DFT results

N12 predicts that Ca2Ta2NiPd11 (I4/mmm) has an electronic DOS in a window of about ±0.4 eV centered on the Fermi energy of 0.570 states/eV per atom and a mixing energy relative to CaTaPd6 and CaTaNi6 in the P4/mmm structure of 35.81 meV atom⁻¹.
HSE06 gives a neutral H interstitial in TaMoS2Te2 (Pm) (24-atom cell) (remark: doubtful: the average over energy may be far from the value at the Fermi level itself, and can even change the other way) an electronic DOS in a window of about ±0.4 eV centered on the Fermi energy of 0.357 states/eV per atom.
OFR2 gives a neutral Cu vacancy (4-fold site) in Sr2PdCu3Sn4 (P-4m2) (30-atom cell) an electronic DOS in a window of about ±0.4 eV centered on the Fermi energy of 0.463 states/eV per atom.
r²SCAN+rVV10+SOC gives Pd2AgCuIn (R3m) an electronic DOS in a window of about ±0.4 eV centered on the Fermi energy of 0.460 states/eV per atom.